Computed values

With MACE-MPA-0 (machine-learned potential), we obtain for a neutral C vacancy in Ta2CN (P-3m1) (32-atom cell, from the pure elements) an E<sub>f</sub> of 1.37 eV.
Calculations on a neutral Cu vacancy in CuAlF6 (R-3) (32-atom cell, from the pure elements) with PET-OMat-S (machine-learned potential) yield an E<sub>f</sub> of 8.47 eV.
Calculations on a neutral H<sub>i</sub> center in ordered W<sub>0.25</sub>Mo<sub>0.75</sub>Se<sub>1.75</sub>Te<sub>0.25</sub> (Pm, No. 6) (24-atom cell, from the pure elements) with rVV10 yield an E<sub>f</sub> of 0.92 eV.
With hybrid DFT (HSE06), we obtain for a neutral Va<sub>W</sub> center (next to 1 Ge and 9 Si) in W<sub>3</sub>GeSi<sub>5</sub> (Fmm2, No. 42) (27-atom cell, from the pure elements) (remark: doubtful: it includes the strain energy of another functional's geometry) an E<sub>f</sub> of 3.53 eV.
Calculations on a neutral Va<sub>Co</sub> center (next to 4 Ge) in Ca<sub>2</sub>Co<sub>4</sub>Ge<sub>3</sub>P (P4mm, No. 99) (40-atom cell, from the pure elements) with DFT-PBEsol yield an E<sub>f</sub> of 1.06 eV.
Calculations on a neutral Va<sub>Cl</sub> center (site 2 of 3) in tantalum tetrachloride (C2/m, No. 12) (40-atom cell, Cl-rich) with DFT-PBEsol (remark: doubtful: it includes the strain energy of another functional's geometry) yield an E<sub>f</sub> of 3.29 eV.
Calculations on a neutral Va<sub>Mg</sub> center (next to 4 S) in ordered Mg<sub>0.5</sub>Zn<sub>0.5</sub>S<sub>0.75</sub>Se<sub>0.25</sub> (Pm, No. 6) (32-atom cell, from the pure elements) with PET-OMat-S+D3(BJ) (machine-learned potential) yield an E<sub>f</sub> of 5.86 eV.
With WC, we obtain for a neutral N<sub>i</sub> center in Ni<sub>3</sub>Sb (Pm-3n, No. 223) (32-atom cell, Ni-rich) (remark: doubtful: it includes the strain energy of another functional's geometry) an E<sub>f</sub> of 1.03 eV.
With PET-MAD-S 1.6 (machine-learned potential), we obtain for a neutral Va<sub>F</sub> center (5-fold site) in Cs<sub>2</sub>HgF<sub>5</sub> (P4/mmm, No. 123) (32-atom cell, from the pure elements) an E<sub>f</sub> of 1.28 eV.
With DFT (r2SCAN), we obtain for a neutral Va<sub>Zn</sub> center in MnZnSnSe<sub>4</sub> (Imma, No. 74) (28-atom cell, from the pure elements) an E<sub>f</sub> of 1.47 eV.
With r²SCAN+SOC, we obtain for a neutral C interstitial in NaBa3Ru2O9 (P-3m1) (30-atom cell, from the pure elements) an E<sub>f</sub> of 1.10 eV.
Calculations on a neutral Y<sub>Al</sub> center (9-fold site) in Y<sub>3</sub>PdAl<sub>5</sub> (P31m, No. 157) (27-atom cell, from the pure elements) with DFT (LDA) (remark: doubtful: it includes the strain energy of another functional's geometry) yield an E<sub>f</sub> of 2.57 eV.